Task: estimate the GGA-PBEsol result for intermetallic ZnY [Pm3̄m] (on the lattice of MgY).
Answer: average distance from each atom to its closest neighbor 3.255 Å and mean distance d_avg of the 8 nearest atoms from the Zn site 3.255 Å

Task: estimate the HISS+SOC result for ordered In₀.₆Al₀.₄As₀.₈Sb₀.₂ [Imm2].
Answer: cell volume per atom 26.8 Å³/atom

Q: What does HSE give for Sc2InN3 [P-3m1] (-3.6% biaxial strain in the (0001) plane, other dimensions held)?
A: The calculated electronic band gap is 1.88 eV.

Q: What does GGA-PBEsol give for Cd₅S₄Se₂Sn [P3̄m1]?
A: The E_form is -0.52 eV/atom.

Q: What does GGA-PBEsol give for potassium selenide (KSe) [P6₃/mmc]?
A: The cell volume per atom is 32.9 Å³/atom.

Task: estimate the HSE result for ordered CdSn₀.₅Si₀.₅Sb₂ [I4̄2m].
Answer: cell volume per atom 32.5 Å³/atom

Task: estimate the PET-MAD-S 1.6 (machine-learned potential) result for ordered Ga₀.₂₅Al₀.₇₅Sb₀.₂₅As₀.₇₅ [Pmm2].
Answer: E_form -0.48 eV/atom

Task: estimate the HSE result for LaAuO2 [P63/mmc].
Answer: calculated electronic band gap 3.67 eV